Calculated properties

Q: What does HISS give for hydrogen interstitial close to the amorphous ZrO2/amorphous Al2O3 interface (1.4 Å deep in the amorphous Al2O3 measured from interface #2, number of bonds: 1 to O for charge +1 e, 1 to Zr for charge -1 e) (remark: one site in one model; shallow levels aren't counted; includes a wider rearrangement of the stack; its depth differs with its charge)?
A: The stable charge state at the a-ZrO2 VBM is 1 e and the stable charge q with the Fermi energy at the amorphous ZrO2 conduction-band edge is -1 e.